First-principles data

With rev-vdW-DF2//r2SCAN+rVV10, we obtain for aniline adsorbed on fluorinated bixbyite In2O3(111), with 3.4 bridging F per nm² (coverage 0.56 per nm², intact) (remark: not checked against measurements) an adsorbate binding energy E_b (more negative = stronger binding) of -1.70 eV.
With hybrid DFT (HSE06), we obtain for a vacancy of O in wurtzite ZnO (space group P63mc) (in its lowest form at each charge) (remark: not checked against measurements) a ΔE_f (q = +2, E_F = E_VBM) at a hydrostatic volume change ΔV/V_0 = -1.5% of 194 meV, a ΔE_f (q = +2, E_F = E_VBM) at a hydrostatic volume change ΔV/V_0 = +1.5% of -197 meV, a ΔE_form (-2% biaxial strain, (001) plane, q = +2, E_F at VBM) of 324 meV, a ΔE_form (+2% biaxial strain, (001) plane, q = +2, E_F at VBM) of -398 meV, a ΔE^f (q = +2, E_F = E_v, σ ∥ [100], ε = -1%) of 81 meV and a ΔE^f (q = +2, E_F = E_v, σ ∥ [100], ε = +1%) of -21 meV.
With DFT (r2SCAN), we obtain for Na interstitial at the (111) intrinsic stacking fault in cubic GaN (space group F4̄3m, cubic) (charge +1) (remark: not checked against measurements) a minimum segregation energy over sites in the planar fault, for the side of the polar fault on which the defect has the lower energy, negative if bound to the fault of -0.843 eV.
With rev-vdW-DF2, we obtain for CH₂CHCH* → CHCHCH* + H* on Ni/Si-terminated NiSi(111) (remark: not checked against measurements) a reaction energy for separately adsorbed reactants and products of -0.31 eV.
With ωB97M-V/SMD//B3LYP-D4 with no outer waters, we obtain for [VO(O₂)(OH)(H₂O)₃] in water (distorted pentagonal bipyramidal, singlet, ligand bound by 2 O; ligand, in any protonation state: peroxide) a Wiberg index of the vanadium–oxygen bond to the ligand of 0.73, a Wiberg index of the vanadium–oxo bond of 2.06, a V–OH Wiberg bond index of 0.65, a smallest V–O(water) Wiberg bond index (WBI) of 0.12 and a WBI_max(V–OH₂) of 0.29.
Calculations on an O atom (bonded to 2 In and 1 Zn at 2.05 to 2.20 Å) in amorphous 3:1:2 indium-gallium-zinc oxide (defect-free, quenched sample 2) with LAK on r2SCAN geometries (remark: such values missed their lab check; a learned potential made the glass) yield a ¹⁷O quadrupolar coupling constant C_Q of 3.03 MHz.
With r2SCAN ΔSCF on r2SCAN+rVV10 geometries, we obtain for a C atom (in C3H7Si; bonded to 2 H and 2 C) of reacted Si(nPr)Cl3 (split into C3H7Si (on W) and 3 × Cl (on W)) on clean W(110) (coverage 0.88 per nm²) (remark: its lab check passed, but had no case like this; other products may be lower; a charge-transfer final state, so the main line may lie higher) an E_B(C 1s) (E_F = 0, calibrated to one experimental line) of 284.81 eV.
Calculations on Ga-site P in rhombohedral ZnInGaO₄ (space group R3m, rhombohedral) (ordered model, charge +2, no free-carrier scattering, 1e20 defects/cm³, averaged over directions) with r2SCAN + T-matrix and Boltzmann transport (remark: this method missed its lab check on dopants that give free carriers; the defect's scattering is probably a little low; the real, disordered material conducts heat much less well) yield a lattice thermal conductivity κ_L at 200 K of 34.5 W/m-K, a lattice thermal conductivity κ_L at 400 K of 15.3 W/m-K and a lattice thermal conductivity κ_L at 600 K of 10.0 W/m-K.
With DFT (r2SCAN), we obtain for an O atom (bonded to 2 In and 1 Ga; 2.52 Å from the defect) at an O vacancy holding one H (charge +1; as H on metal; the missing O was bonded to 2 In and 1 Ga; nearest metals Ga at 1.6 Å, In at 2.1 Å, In at 2.9 Å, In at 3.1 Å and Ga at 3.2 Å) in amorphous 4:2:3 indium-gallium-zinc oxide (remark: such values missed their lab check; a learned potential made the glass) a ¹⁷O quadrupolar coupling constant C_Q of 4.54 MHz and an asymmetry parameter η of the electric field gradient tensor of 0.41.
Calculations on the reaction CH3C(CH)NCHCHN* → CH3C(C)NCHCHN* + H* on Al/Ni-terminated NiAl(110) with harmonic transition-state theory on optB88-vdW//rev-vdW-DF2 (remark: the same calculation in rev-vdW-DF2 missed its lab check on barriers) yield a log10 k_fwd (s⁻¹) at 200 °C of 5.0, a log10 k_fwd (s⁻¹) at 300 °C of 6.4, a log10 k_fwd (s⁻¹) at 400 °C of 7.4 and a log10 of the reverse rate coefficient in s⁻¹ per surface site at 300 °C, for unit coverages of the reacting species of 8.5.
Calculations on adsorbed XeF₂ on clean CoSi₂(111) with a Si–Co–Si triple layer as the outermost layer (coverage 0.91 per nm², reacted: split into Xe (unbound) and 2 × F (on Si), 2 Xe-F bonds opened) with rev-vdW-DF2 (remark: not checked against measurements) yield an adsorption energy of the reacted state relative to the gas-phase molecule (negative if exothermic) of -6.36 eV.
With r2SCAN on PBEsol geometries, we obtain for random substitution of silicon by platinum in orthorhombic PtSi (space group Pnma, orthorhombic) (12.0 per 100 lattice sites, or 24% of the Si sites) (remark: the perfect host distorts too; the lattice partly rebuilt itself on relaxing; a cell changed shape, which a film might not allow) a N(E_F) of 0.35 states/(eV atom).
With ωB97M-V/SMD//B3LYP-D4, we obtain for H₃O⁺-promoted hydrolysis of the Si–Cl bond of SiCl₂(OH)-Cl in aqueous acid (3 further explicit waters, etchant at 1 mol/L, associative path) (remark: this method missed its lab check; in ωB97M-V/SMD it lies below a neighboring minimum, so is no barrier from that side; probably too high, as the hydronium must stay beside the bond) a Gibbs free energy of the second transition state (H transfer) relative to the separated reactants at 25 °C of 66.4 kJ/mol.
Calculations on the initial uptake of MoCl5 after the inhibitor p-toluidine (100 Pa; a full layer wherever it stays) on bare Mo(110) versus amorphous Si₃N₄ with 4.3 NH₂ and 4.3 NH per nm² (precursor at 10 Pa) with transition-state theory on rev-vdW-DF2//r2SCAN+rVV10 (no better than guessing on published processes) (remark: this method missed its lab check on sticking probabilities; first steps on ideal surfaces, not a film's selectivity; one patch of a glass that a learned potential made; the limits are for a further step that takes 1 s or no time; the slab has a lower form; this approach missed its lab check on selectivity; uptake on Mo(110) may be too high; uptake on Si3N4 may be too high) yield a lower bound on log10(r_uptake on Mo(110) / r_uptake on Si₃N₄) at 550 °C of -1.2 and an upper limit of log10(R_Mo(110)/R_Si₃N₄) for uptake at 550 °C of 1.4.
With r2SCAN + defect scattering theory, we obtain for a Mo antisite on the Al site in cubic Mo₃Al (space group Pm3̄n, cubic) (remark: not checked against measurements) a dρ_0/dc (c → 0) of 40.9 μΩ cm per at.%.
Calculations on a Si dangling bond (three Si back-bonds) near the interface of SiO₂ on Si₀.₇₅Ge₀.₂₅(001) coherently strained to Si (0.8 Å into the Si0.75Ge0.25 from interface 2, total charge +1, reaction: Si-H → bare Si + H in a nearby bond) with HISS (remark: one path at one site in one model; the products have a lower arrangement; the same calculation in HSE06 missed its lab check) yield an energy of the final state relative to the neutral passivated site alone and a hole at the valence edge of Si0.75Ge0.25 of 1.77 eV.